monoclinic ZrO2 of space group P21/c doped with Al (6.25% of cation sites) and Si (3.12% of cation sites), compensated by vacancies on 1.56% of O sites (σ = 0, single SQS configuration, Zr29Al2SiO63) was studied in HSE06 on r²SCAN+rVV10 geometries (remark: not checked against measurements; the monoclinic phase is strongly distorted), where its calculated energy gap (counting any defect levels) equals 5.31 eV.
polar orthorhombic (Pca21) Hf0.5Zr0.5O2 with Y on 12.5% of the cation sites and F on 6.25% of the anion sites (zero pressure, single Hf14Zr14Y4O60F4 SQS realization, uniform (no nucleation or domain walls) switching via Pbcm with through-plane O displacement past the cations) was studied in HSE06 on r²SCAN+rVV10 geometries, where its calculated energy gap (at the transition state) equals 5.57 eV.
polar orthorhombic (Pca21) HfO2 with Sc on 12.5% of the cation sites and compensating vacancies on 3.12% of the O sites (epitaxially strained to the (001) plane of the polar phase at 0% biaxial strain, in its own lowest-energy orientation, single Hf28Sc4O62 SQS) was studied in HSE06 on r²SCAN+rVV10 geometries (remark: not checked against measurements), where its calculated energy gap (counting any defect levels) equals 5.44 eV.
Within r²SCAN+rVV10, vacancy-compensated antipolar Pbca-Hf0.5Zr0.5O2 (6.25 cation% Al, 3.12 cation% Ti, 1.56% of O sites vacant) (σ = 0, single SQS configuration, Zr15Hf14Al2TiO63) (remark: not checked against measurements) is found to have a calculated energy gap (counting any defect levels) of 3.46 eV.
the nonpolar Pbcn phase of Hf0.5Zr0.5O2 with 3.12% cation-site La and 1.56% anion-site F substitution (σ = 0, single SQS configuration, Zr16Hf15LaO63F) was studied in HSE06 on r²SCAN+rVV10 geometries (remark: not checked against measurements), where its calculated energy gap (counting any defect levels) equals 6.17 eV.
Within HSE06 on r²SCAN+rVV10 geometries, polar orthorhombic (Pca21) HfO2 with La on 3.12% of the cation sites and H on 1.56% of the anion sites (no applied stress, one quasirandom Hf31LaO63H supercell, single-domain homogeneous reversal by way of the T phase (P4_2/nmc)) is found to have a calculated energy gap (at the transition state) of 5.99 eV.
polar orthorhombic (Pca21) HfO2 with Ti on 12.5% of the cation sites (epitaxially strained to the (001) plane of the polar phase at -2% biaxial strain, in its own lowest-energy orientation, single Hf28Ti4O64 SQS) was studied in HSE06 on r²SCAN+rVV10 geometries (remark: not checked against measurements), where its calculated energy gap (counting any defect levels) equals 4.61 eV.
Sc/Mo co-substituted Pca2₁ HfO2 (Sc on 6.25% of cation sites, Mo on 3.12% of cation sites) (σ = 0, single SQS configuration, Hf29Sc2MoO64) was studied in HSE06 on r²SCAN+rVV10 geometries (remark: not checked against measurements), where its calculated energy gap (counting any defect levels) equals 3.13 eV.
rock-salt-structured CaO with Ca-site Mg substitution (4 in 16 f.u.) (single SQS, zero stress, space group Cm) was studied in HSE06 on r²SCAN+rVV10 geometries (remark: not checked against measurements), where its calculated energy gap equals 5.73 eV.
Within r²SCAN+rVV10, non-polar orthorhombic (Pbcn) HfO2 with Ti on 6.25% of the cation sites (clamped to the polar phase's (001) plane at +1% biaxial strain, in its own lowest orientation, one quasi-random Hf30Ti2O64 cell) (remark: not checked against measurements) is found to have a calculated energy gap (counting any defect levels) of 3.63 eV.
Within DFT (PBEsol), ZnS:Ca (33.3 cat%), layered hexagonal structure with the layers fixed flat (σ = 0, single SQS configuration, Zn32Ca16S48) (remark: the same calculation in HSE06 missed its lab check) is found to have a calculated energy gap (counting any defect levels) of 1.82 eV.
Within HSE06 on r²SCAN+rVV10 geometries, polar orthorhombic (Pca21) ZrO2 with La on 6.25% of the cation sites and Ta on 6.25% of the cation sites ((001) film at +2% biaxial strain, one quasi-random Zr28La2Ta2O64 cell, uniform polarization reversal through the tetragonal structure) (remark: the tetragonal structure is distorted) is found to have a calculated energy gap (at the transition state) of 5.47 eV.
Within DD-PBE0 on r²SCAN+rVV10 geometries, anatase-phase TiO2 in which 2 In and 1 W replace Ti atoms in a cell of 16 formula units (lowest-energy configuration found, zero stress, space group C2) (remark: not checked against measurements) is found to have a calculated energy gap of 3.59 eV.
rock salt Zn0.67Mg0.33O with Li on 8.33% of the cation sites and compensating vacancies on 4.17% of the O sites (stress-free, one quasi-random Zn28Mg16Li4O46 cell) was studied in HSE06 on r²SCAN+rVV10 geometries (remark: this method missed its lab check), where its calculated energy gap (counting any defect levels) equals 2.69 eV.
Within HSE06 on r²SCAN+rVV10 geometries, La/V co-substituted Pca2₁ ZrO2 (La on 9.38% of cation sites, V on 9.38% of cation sites) (zero stress, single Zr26La3V3O64 SQS, lowest-energy unconstrained switching path found, 32 f.u. reversed) (remark: the polar phase is strongly distorted) is found to have a calculated energy gap (at the transition state) of 3.33 eV.